Computed values

According to PET-OMAD-S (machine-learned potential), the trigonal YScPd₂Ga₂(112̄0) surface in P3̄m1 (film 8.8 angstroms in thickness) has a surface energy σ of 1.53 J/m².

At the GAM level, the orthorhombic InAu₃Sn(0 0 1) surface in Pmmn (film 9.8 angstroms in thickness) (remark: doubtful: it includes the strain energy of another functional's geometry) shows a surface energy σ of 0.28 J/m².

At the WC level, the tetragonal In₂SnSe(1 1 0) surface in I4̄2d (film 9.0 angstroms in thickness) (remark: doubtful: it includes the strain energy of another functional's geometry) shows a surface energy σ of 0.40 J/m².

According to PBEsol, the hexagonal Ca₃ZnAl₃Ge₂(101̄0) surface in P6̄2m (film 18.1 angstroms in thickness) has a surface energy σ of 1.00 J/m².

At the MACE-MPA-0 (machine-learned potential) level, the tetragonal VAu₈(1 1 0) surface in I4/mmm (film 18.5 angstroms in thickness) (remark: not the ground state) shows a surface energy σ of 0.75 J/m².

According to mBEEF, the orthorhombic Au₂Zn₃(0 1 0) surface in Fdd2 (film 13.2 angstroms in thickness) (remark: doubtful: it includes the strain energy of another functional's geometry) has a surface energy σ of 0.86 J/m².

At the vdW-DF3-opt1 level, the tetragonal Ta₅Mo₄Co(1 1 0) surface in P4/mmm (film 9.0 angstroms in thickness) (remark: doubtful: it includes the strain energy of another functional's geometry) shows a surface energy σ of 2.87 J/m².

At the HSE06 level, the tetragonal NbAu₄Ag(1 1 0) surface in P4/mmm (film 4.1 angstroms in thickness) (remark: doubtful: it includes the strain energy of another functional's geometry) shows a surface energy σ of 1.21 J/m².

According to HSE06, the monoclinic La₃Pt₂Ge₄(0 1 0) surface in C2/m (film 6.5 angstroms in thickness) (remark: doubtful: it includes the strain energy of another functional's geometry) has a surface energy σ of 1.21 J/m².

At the PET-OMat-S (machine-learned potential) level, the cubic PtPdCu₂(1 1 0) surface in Fm3̄m (film 6.3 angstroms in thickness) shows a surface energy σ of 1.51 J/m².

At the LDA level, the NiAs-type cobalt monoantimonide(112̄0) surface (film 9.6 angstroms in thickness) (remark: doubtful: it includes the strain energy of another functional's geometry) shows a surface energy σ of 1.68 J/m².

According to r2SCAN+D3(BJ)-ATM, the monoclinic YSeO₃F(0 1 0) surface in P2₁/m (film 7.0 angstroms in thickness) has a surface energy σ of 0.53 J/m².

According to HSE06, the orthorhombic Nb₆Mo₅Ge(0 0 1) surface in Immm (film 20.3 angstroms in thickness) (remark: doubtful: it includes the strain energy of another functional's geometry) has a surface energy σ of 3.10 J/m².

At the r2SCAN+rVV10 level, the monoclinic Ti₅V₃C₂N₂(0 1 0) surface in Cm (film 10.2 angstroms in thickness) shows a surface energy σ of 2.70 J/m².

At the PBEsol level, the tetragonal LaPdAgSn₂(1 0 0) surface in P4/nmm (film 6.8 angstroms in thickness) shows a surface energy σ of 1.12 J/m².

At the r2SCAN level, the (010) surface of SrSn2Te3 in C2/m (20.5 Å film) shows a surface energy σ of 0.45 J/m².